Calculated properties

Ir cluster with 4 atoms on Pt(111) (most stable configuration found, no reaction with the surface) was studied in r²SCAN+rVV10 (remark: this method missed its lab check; the program warned about an electronic state), where its energy per atom relative to the bulk metal equals 1.64 eV, its binding energy per atom against free atoms (positive if bound) equals 5.93 eV and its energy to split into adsorbed clusters of 2 and 2 atoms equals 1.64 eV.

Zn cluster with 6 atoms on Ru(0001) (most stable configuration found, no reaction with the surface) was studied in r²SCAN+rVV10 (remark: this method missed its lab check; a larger cell may hold a lower, longer shape), where its energy per atom relative to the bulk metal equals -0.54 eV, its binding energy per atom against free atoms (positive if bound) equals 2.23 eV, its energy to split into adsorbed clusters of 4 and 2 atoms equals 0.66 eV and its energy to split into adsorbed clusters of 3 and 3 atoms equals 0.59 eV.

Within GGA-PBEsol, Rh_3 on bare Ge(100)-p(2×2) with tilted (buckled) dimers (energetically lowest form found, including reactive binding to the surface) (remark: the same calculation in r2SCAN+rVV10 missed its lab check; may include a change of the surface itself; an atom lies within the surface; it reacts with the surface, and a lower structure may well be missing) is found to have an energy per atom relative to the bulk metal of 0.15 eV and a binding energy per atom against free atoms (positive if bound) of 6.53 eV.

Within r²SCAN+rVV10, Al4 cluster on freestanding monolayer MoS₂ with one in 16 top S atoms missing (most stable configuration found, no reaction with the surface) (remark: this method missed its lab check) is found to have an energy per atom relative to the bulk metal of 0.75 eV and a binding energy per atom against free atoms (positive if bound) of 2.99 eV.

Within rev-vdW-DF2, a 6-atom Rh cluster on α-cristobalite SiO2(101) with 4.9 Si-CH3 per nm² (lowest form found, unreacted with the surface) (remark: the same calculation in r2SCAN+rVV10 missed its lab check; rests on an intact structure that is metastable against reacting with the surface) is found to have an energy per atom relative to the bulk metal of 2.66 eV, a binding energy per atom against free atoms (positive if bound) of 3.45 eV, an energy to split into adsorbed clusters of 4 and 2 atoms of 3.64 eV and an energy to split into adsorbed clusters of 3 and 3 atoms of 4.61 eV.

Within r²SCAN+rVV10, Pd_5 cluster on the clean AlN(101̄0) surface (most stable configuration found, no reaction with the surface) (remark: this method missed its lab check; a larger cell may hold a lower, longer shape; this method wrongly makes the bulk metal magnetic) is found to have an energy per atom relative to the bulk metal of 0.87 eV.

W_5/ML-MoSe₂ (ML = monolayer) (most stable configuration found, no reaction with the surface) was studied in rev-vdW-DF2 (remark: the same calculation in r2SCAN+rVV10 missed its lab check), where its energy per atom relative to the bulk metal equals 3.45 eV and its binding energy per atom against free atoms (positive if bound) equals 5.28 eV.

Within r²SCAN+rVV10, a 6-atom Pd cluster on monolayer h-BN (lowest form found, unreacted with the surface) (remark: this method missed its lab check; this method wrongly makes the bulk metal magnetic) is found to have an energy per atom relative to the bulk metal of 1.94 eV.